r2SCAN+rVV10 gives PSb<sub>2</sub>Sn<sub>4</sub> (#166) a 5s-projected local density of states at the Fermi level per eV per tin atom of 0.097, a 5p-projected local density of states at the Fermi level per eV per tin atom of 0.17, a 5s-projected local density of states at the Fermi level per eV per antimony atom of 0.019, a 5p-projected local density of states at the Fermi level per eV per antimony atom of 0.31 and a 3p-projected local density of states at the Fermi level per eV per phosphorus atom of 0.27.
DFT-r2SCAN gives Ge<sub>3</sub>PtSr (#107) a stiffness coefficient c<sub>11</sub> of 135 GPa, a stiffness coefficient c<sub>12</sub> of 60.2 GPa, a stiffness coefficient c<sub>13</sub> of 67.7 GPa, a stiffness coefficient c<sub>33</sub> of 142 GPa, a stiffness coefficient c<sub>44</sub> of 42.7 GPa and a stiffness coefficient c<sub>66</sub> of 36.9 GPa.
DFT-HSE06 gives Ag<sub>2</sub>CsI<sub>4</sub>Tl (#23) a computed minimum vertical gap between the valence and conduction bands of 3.44 eV, a computed energy gap including spin-orbit interaction of 3.04 eV and a computed lowest direct bandgap including spin-orbit interaction of 3.10 eV.
DFT-r2SCAN gives NiSi4P4 (P1) a bulk elastic modulus of 98 GPa.
DFT-r2SCAN gives Al<sub>8</sub>Mg<sub>3</sub> (#12) a cell volume per atom of 18 Å³ per atom.
DFT-r2SCAN predicts that Ce<sub>2</sub>Na<sub>3</sub>S<sub>6</sub>Sc (#12) has a formation energy relative to the convex hull of 23 meV atom⁻¹, a cohesion energy of 4.79 eV per atom and a volumetric mass density of 3.48 g/cm3.
DFT-r2SCAN gives AgSn<sub>2</sub>Sr<sub>2</sub> (#12) an Ag 4d orbital occupancy per atom of 9.8, a centroid of the occupied Ag 4d PDOS (E<sub>F</sub> = 0) of -4.78 eV, a Sn 5s orbital occupancy per atom of 1.6, a centroid of the occupied Sn 5s PDOS (E<sub>F</sub> = 0) of -7.08 eV, a Sn 5p orbital occupancy per atom of 3.6 and a centroid of the occupied Sn 5p PDOS (E<sub>F</sub> = 0) of -1.68 eV.
DFT-r2SCAN gives AlCrNiRu (#216) a formation energy of -0.3 eV per atom.
DFT-r2SCAN predicts that Ti5TaRh6 (Immm) has a DOS at the Fermi level of 0.54 per eV per atom.
r2SCAN + spin-orbit coupling gives FrLi2I3 (P-4m2) a bandgap (r2SCAN, SOC included) of 4.27 eV.
DFT-r2SCAN predicts that NiPd<sub>4</sub>Sb<sub>3</sub>Sr<sub>2</sub> (#115) has a net magnetization of 0.0 Bohr magnetons per atom.
r2SCAN+rVV10 predicts that galenobismutite (Bi<sub>2</sub>PbS<sub>4</sub>) has a computed minimum vertical gap between the valence and conduction bands of 1.34 eV and a computed energy gap including spin-orbit interaction of 0.81 eV.
r2SCAN+rVV10 gives ClInSe (#14) a cell volume per atom of 26 Å³ per atom.
DFT-r2SCAN predicts that YZrMn4Ge4 (P4/mmm) has an ε<sub>2</sub> at 0.5 eV excluding the intraband (Drude) term of 49, an ε<sub>2</sub> at 0.75 eV excluding the intraband (Drude) term of 36, an ε<sub>2</sub> at 1 eV excluding the intraband (Drude) term of 32, an ε<sub>2</sub> at 1.25 eV excluding the intraband (Drude) term of 20, an ε<sub>2</sub> at 1.5 eV excluding the intraband (Drude) term of 18 and an ε<sub>2</sub> at 2 eV excluding the intraband (Drude) term of 18.
DFT-r2SCAN gives CuHf<sub>2</sub>In (#139) a cell volume per atom of 19 Å³ per atom.
DFT-r2SCAN predicts that Cu<sub>2</sub>S<sub>3</sub>Ti (#36) has a computed VBM–CBM gap of 0.3 eV.
DFT-r2SCAN predicts that FO<sub>4</sub>VZr (#12) has a formation energy relative to the convex hull of 0.0 meV atom⁻¹, a cohesion energy of 6.42 eV per atom and a volumetric mass density of 3.97 g/cm3.
DFT-r2SCAN predicts that MnNb (#221) has an ε<sub>2</sub> at 3 eV excluding the intraband (Drude) term of 30 and an ε<sub>2</sub> at 5 eV excluding the intraband (Drude) term of 19.
DFT-r2SCAN gives OZr<sub>3</sub> (#167) a shear modulus of 63.8 GPa, an E of 166 GPa, a Poisson's coefficient ν of 0.30, a volumetric mass density of 6.69 g/cm3, a K of 140 GPa and a Ranganathan–Ostoja-Starzewski anisotropy index of 0.49.
DFT-r2SCAN predicts that Cr<sub>2</sub>P (#189) has a nearest-neighbour bond length d(Cr–P) of 2.36 angstrom.
DFT-r2SCAN gives Ge<sub>2</sub>MgNa<sub>4</sub>S<sub>6</sub> (#5) a cell volume per atom of 21 Å³ per atom.
DFT-r2SCAN gives Ni<sub>2</sub>RuZr<sub>3</sub> (#123) a ρλ figure of merit along the worst transport axis of 14.8 ×10⁻¹⁶ Ω m².
r2SCAN+rVV10 gives Rb2CuICl3 (Aea2) an effective mass of electrons of 4.70 m0.
DFT-HSE06 predicts that Cl<sub>6</sub>CsCu (#2) has a computed minimum vertical gap between the valence and conduction bands of 1.97 eV and a computed energy gap including spin-orbit interaction of 1.75 eV.